Calculated properties

compound, case, method, remark, result
a-In–Ga–Zn–O with cation ratio In:Ga:Zn = 1:3:6, "Ga atom (bonded to 4 O at 1.79 to 1.89 Å), defect-free, melt-quenched sample 6", r²SCAN, such values missed their lab check; a learned potential made the glass, ⁷¹Ga NMR quadrupolar coupling parameter C_Q 16.4 MHz; electric field gradient asymmetry parameter 0.77
amorphous indium gallium oxide with an atomic In:Ga ratio of 1:5, "Ga atom (neighbours O at 1.93, 1.94, 1.98 and 1.99 Å; H at 1.58 Å; nearest metal Ga at 2.85 Å; 1.58 Å from the defect) at interstitial H (charge -1; as H on metal; nearest metals Ga at 1.6 Å, Ga at 2.1 Å, In at 2.9 Å, Ga at 3.0 Å and Ga at 3.0 Å)", HSE06 on r²SCAN geometries, such values missed their lab check; a learned potential made the glass; usually not the lowest form at this charge, ⁷¹Ga NMR quadrupolar coupling parameter C_Q 12.0 MHz; electric field gradient asymmetry parameter 0.85
amorphous gallium zinc oxide with an atomic Ga:Zn ratio of 1:1, "Ga atom (bonded to 5 O at 1.88 to 2.18 Å), defect-free, melt-quenched sample 3", r²SCAN, such values missed their lab check; a learned potential made the glass, ⁷¹Ga NMR quadrupolar coupling parameter C_Q 31.0 MHz; electric field gradient asymmetry parameter 0.03
Ga2O3 with an amorphous structure, "Ga atom (bonded to 5 O; 4.00 Å from the defect) at interstitial H (charge +1; as a hydroxyl; nearest metals Ga at 2.4 Å, Ga at 2.5 Å, Ga at 2.7 Å, Ga at 3.0 Å and Ga at 3.5 Å)", LAK on r²SCAN geometries, such values missed their lab check; a learned potential made the glass; includes a lasting rearrangement of the glass, ⁷¹Ga NMR quadrupolar coupling parameter C_Q -22.4 MHz
amorphous indium gallium oxide with an atomic In:Ga ratio of 1:1, "Ga atom (bonded to 5 O at 1.85 to 2.09 Å), defect-free, melt-quenched sample 6", r²SCAN, such values missed their lab check; a learned potential made the glass, ⁷¹Ga NMR quadrupolar coupling parameter C_Q -16.6 MHz; electric field gradient asymmetry parameter 0.61
a-In–Ga–Zn–O with cation ratio In:Ga:Zn = 2:3:1, "Ga atom (bonded to 5 O; 2.51 Å from the defect) at an O vacancy holding two H (charge +2; as one H on metal and a hydroxyl; the missing O was bonded to 2 In and 2 Ga; nearest metals Ga at 1.9 Å, Ga at 2.4 Å, In at 2.5 Å, In at 3.0 Å and In at 3.4 Å)", r²SCAN, such values missed their lab check; a learned potential made the glass, ⁷¹Ga NMR quadrupolar coupling parameter C_Q 20.2 MHz; electric field gradient asymmetry parameter 0.69
amorphous indium gallium oxide with an atomic In:Ga ratio of 1:2, "Ga atom (bonded to 5 O; 3.76 Å from the defect) at an O vacancy holding one H (charge +1; as H on metal; the missing O was bonded to 3 In and 1 Ga; nearest metals Ga at 1.9 Å, In at 2.1 Å, In at 2.3 Å, In at 2.7 Å and In at 3.6 Å)", HSE06 on r²SCAN geometries, such values missed their lab check; a learned potential made the glass, ⁷¹Ga NMR quadrupolar coupling parameter C_Q 19.6 MHz
amorphous gallium zinc oxide with an atomic Ga:Zn ratio of 2:1, "Ga atom (bonded to 4 O; 3.28 Å from the defect) at an O vacancy (charge +2; the missing O was bonded to 2 Ga and 1 Zn; nearest metals Zn at 1.8 Å, Ga at 2.1 Å, Ga at 2.6 Å, Zn at 3.0 Å and Ga at 3.3 Å)", r²SCAN, such values missed their lab check; a learned potential made the glass, ⁷¹Ga NMR quadrupolar coupling parameter C_Q -12.7 MHz; electric field gradient asymmetry parameter 0.60
a-In–Ga–Zn–O with cation ratio In:Ga:Zn = 1:1:2, "Ga atom (bonded to 4 O; 3.06 Å from the defect) at interstitial H (charge +1; as a hydroxyl; nearest metals Zn at 2.4 Å, Zn at 2.4 Å, Zn at 2.5 Å, In at 2.7 Å and Zn at 2.8 Å)", LAK on r²SCAN geometries, such values missed their lab check; a learned potential made the glass; includes a lasting rearrangement of the glass, ⁷¹Ga NMR quadrupolar coupling parameter C_Q 14.6 MHz
amorphous In-Ga oxide (In:Ga = 2:1), "Ga atom (bonded to 4 O; 3.23 Å from the defect) at an O vacancy (charge +2; the missing O was bonded to 1 In and 2 Ga; nearest metals Ga at 2.1 Å, Ga at 2.2 Å, In at 2.3 Å, Ga at 3.2 Å and In at 3.5 Å)", LAK on r²SCAN geometries, such values missed their lab check; a learned potential made the glass, ⁷¹Ga NMR quadrupolar coupling parameter C_Q 18.3 MHz
amorphous In-Ga-Zn oxide (In:Ga:Zn = 1:4:1), "Ga atom (bonded to 5 O; 3.85 Å from the defect) at an O vacancy (charge 0; the missing O was bonded to 1 In, 1 Ga and 2 Zn; nearest metals Zn at 1.7 Å, In at 1.7 Å, Zn at 1.8 Å, Ga at 2.4 Å and Ga at 3.6 Å)", r²SCAN, such values missed their lab check; a learned potential made the glass, ⁷¹Ga NMR quadrupolar coupling parameter C_Q 14.6 MHz; electric field gradient asymmetry parameter 0.76
a-In–Ga–Zn–O with cation ratio In:Ga:Zn = 1:2:1, "Ga atom (bonded to 5 O at 1.87 to 2.18 Å), defect-free, melt-quenched sample 5", HSE06 on r²SCAN geometries, such values missed their lab check; a learned potential made the glass, ⁷¹Ga NMR quadrupolar coupling parameter C_Q 9.3 MHz
amorphous indium gallium oxide with an atomic In:Ga ratio of 3:1, "Ga atom (bonded to 4 O; 3.21 Å from the defect) at interstitial H (charge -1; as a hydroxyl; nearest metals Ga at 2.7 Å, Ga at 2.7 Å, In at 2.8 Å, In at 2.8 Å and Ga at 3.2 Å)", r²SCAN, "such values missed their lab check; a learned potential made the glass; metals trap two of the electrons, and in HSE06 such forms are almost never as stable as charge +1; includes a lasting rearrangement of the glass; the sign means little, as η is near 1", ⁷¹Ga NMR quadrupolar coupling parameter C_Q 13.9 MHz; electric field gradient asymmetry parameter 0.95
a-In–Ga–Zn–O with cation ratio In:Ga:Zn = 1:3:2, "Ga atom (bonded to 4 O; 3.34 Å from the defect) at an O vacancy (charge +2; the missing O was bonded to 2 In and 1 Ga; nearest metals In at 2.2 Å, Ga at 2.8 Å, In at 3.0 Å, Zn at 3.2 Å and Ga at 3.3 Å)", HSE06 on r²SCAN geometries, such values missed their lab check; a learned potential made the glass, ⁷¹Ga NMR quadrupolar coupling parameter C_Q 14.9 MHz
amorphous gallium zinc oxide with an atomic Ga:Zn ratio of 1:2, "Ga atom (bonded to 4 O; 3.46 Å from the defect) at interstitial H (charge -1; as H on metal; nearest metals Ga at 1.6 Å, Zn at 2.9 Å, Zn at 3.1 Å, Ga at 3.2 Å and Zn at 3.4 Å)", LAK on r²SCAN geometries, such values missed their lab check; a learned potential made the glass; usually not the lowest form at this charge, ⁷¹Ga NMR quadrupolar coupling parameter C_Q 13.8 MHz
amorphous gallium zinc oxide with an atomic Ga:Zn ratio of 5:1, "Ga atom (bonded to 6 O; 2.61 Å from the defect) at interstitial H (charge -1; as H on metal; nearest metals Ga at 1.6 Å, Ga at 2.3 Å, Ga at 2.6 Å, Ga at 3.0 Å and Ga at 3.2 Å)", HSE06 on r²SCAN geometries, such values missed their lab check; a learned potential made the glass; usually not the lowest form at this charge, ⁷¹Ga NMR quadrupolar coupling parameter C_Q 16.6 MHz
a-In–Ga–Zn–O with cation ratio In:Ga:Zn = 4:1:1, "Ga atom (bonded to 4 O; 3.36 Å from the defect) at an O vacancy holding two H (charge +2; as one H on metal and a hydroxyl; the missing O was bonded to 3 In and 1 Zn; nearest metals In at 2.1 Å, In at 2.3 Å, Zn at 2.3 Å, In at 2.6 Å and Ga at 3.3 Å)", HSE06 on r²SCAN geometries, "such values missed their lab check; a learned potential made the glass; the sign means little, as η is near 1", ⁷¹Ga NMR quadrupolar coupling parameter C_Q 18.0 MHz
a-In–Ga–Zn–O with cation ratio In:Ga:Zn = 3:2:1, "Ga atom (bonded to 5 O; 3.35 Å from the defect) at an O vacancy holding two H (charge 0; as two H on metals; the missing O was bonded to 2 In, 1 Ga and 1 Zn; nearest metals Zn at 1.7 Å, Ga at 2.0 Å, In at 2.8 Å, In at 2.8 Å and In at 3.2 Å)", r²SCAN, such values missed their lab check; a learned potential made the glass; includes a lasting rearrangement of the glass, ⁷¹Ga NMR quadrupolar coupling parameter C_Q 15.7 MHz; electric field gradient asymmetry parameter 0.88
amorphous InGaZnO4 (cooled at 3 K/ps), "Ga atom (bonded to 4 O at 1.82 to 1.86 Å) (the 3rd highest in coupling of 3 such), defect-free, quenched sample 6", r²SCAN, such values missed their lab check; a learned potential made the glass, ⁷¹Ga NMR quadrupolar coupling parameter C_Q -8.3 MHz; electric field gradient asymmetry parameter 0.59
a-In–Ga–Zn–O with cation ratio In:Ga:Zn = 3:1:1, "Ga atom (bonded to 5 O; 3.99 Å from the defect) at interstitial H (charge +1; as a hydroxyl; nearest metals In at 2.4 Å, Zn at 2.5 Å, Zn at 2.6 Å, In at 2.6 Å and In at 2.6 Å)", HSE06 on r²SCAN geometries, such values missed their lab check; a learned potential made the glass, ⁷¹Ga NMR quadrupolar coupling parameter C_Q 10.6 MHz